Computed values

subsurface O interstitial in Si-terminated h-MoSi2(10-11), adsorbate density 5.6 O nm⁻² (4/cell), lowest-energy subsurface position of the weakest-bound atom for depths down to 2.15 Å, remaining adsorbates on the surface by rev-vdW-DF2 → ν_min(O) (lowest of 3 modes, fixed host) 359 cm-1, O local vibrational mode (LVM) frequency, middle of three, host frozen 420 cm-1, largest of the three oxygen vibration frequencies in the rigid-lattice approximation 520 cm-1